Simulation summary

Formula & Case & Functional & Remark & Reactive adsorption energy from the gas (negative if exothermic) [eV] \\
\hline
CoCp(CO)2 adsorbed on Si(100)-(2×1), with one F on each dimer atom & coverage 0.85 per nm², reacted: 1 of its O on 1 Si, 1 of its C on 1 Si, inserted into a surface bond, and in the surface 1 Si-Si bond opened & RPBE-D3//r²SCAN+rVV10 & not checked against measurements; other products may be lower & -0.19 \\